Compound	System	Method	Remark	Result
amorphous HfO2 with 6.7 OH per nm²	reaction Hf(NMe2)4 → HfC8H24N4(H)* (in which the surface's O-H bond parts, with what it took from the surface in brackets; Hf(NMe2)4 = tetrakis(dimethylamido)hafnium) at a full inhibitor layer of hexafluoroacetylacetone (enol) (bound by Hhfac + OH* → C5HO2F6* + H2O; 2.5 per nm²), 1.19 nm² cell	optB88-vdW//r2SCAN+rVV10	not checked against measurements; one patch of a glass that a learned potential made; other bonds change too	energy change of reaction from isolated reactants to adsorbed products -0.59 eV
HfCp(NMe2)3 adsorbed on fluorinated wurtzite ZnO(10-10), with 11.9 F per nm²	molecular adsorption, coverage 0.50 nm⁻²	ωB97M-V//r2SCAN+rVV10	not checked against measurements; the surface is metastable, as it has a lower form; a bond of the surface opens	E$_{ads}$ (negative for stable adsorption) -2.70 eV
amorphous 1:1:4 indium-gallium-zinc oxide	O atom (bonded to 2 In and 2 Zn at 2.01 to 2.22 Å), undefected host, quenched structure no. 1	HSE06 on r2SCAN geometries	such values missed their lab check; a learned potential made the glass	¹⁷O quadrupole coupling constant (C_Q) 2.32 MHz
I4/mmm Pt2Si(112) with one adsorbed H atom per cell	137 Å² surface cell	r2SCAN + Boltzmann transport	this method missed its lab check on pure metals	degree of diffuse electron scattering, 1 - p (0 when purely specular) 0.840; dρ/d(1/t) per surface in the thick-film limit, averaged over transport directions 25.19 μΩ cm nm; thickness-normalized surface resistivity contribution, Δρ·t per surface, thick film, [11$\bar{1}$] current direction 21.31 μΩ cm nm; thickness-normalized surface resistivity contribution, Δρ·t per surface, thick film, [1$\bar{1}$0] current direction 29.05 μΩ cm nm; defect cross-section for diffuse scattering 7.0 Å²; Δ(ρt) relative to the clean surface, per defect per nm² 2.11 μΩ cm nm